* bare Ru(0001) versus amorphous SiO2 with 4.1 OH per nm², initial uptake of bis(tert-butylimido)bis(dimethylamido)molybdenum with no inhibitor, precursor at 10 Pa: transition-state theory on r2SCAN+rVV10 (no better than guessing on published processes) (remark: this method missed its lab check on sticking probabilities; first steps on ideal surfaces, not a film's selectivity; one patch of a glass that a learned potential made; the slab has a lower form; this approach missed its lab check on selectivity; uptake on Ru(0001) may be too high; uptake on SiO2 may be too high) log10 of the Ru(0001)/SiO$_2$ uptake rate ratio at 150 °C 0.0, log10 of the Ru(0001)/SiO$_2$ uptake rate ratio at 250 °C 0.0, log10 of the Ru(0001)/SiO$_2$ uptake rate ratio at 350 °C 0.0